DFT results

Heusler MnCo2Si [Fm-3m], In substituting for Co, 12.5% In | HSE06 hybrid DFT | density of states within about 0.4 eV of the Fermi level: 0.151 states/eV per atom | spin polarisation near the Fermi level: 74.17 % | net spin moment of the cell: 24 μB | largest spin moment on one atom: 3.754 μB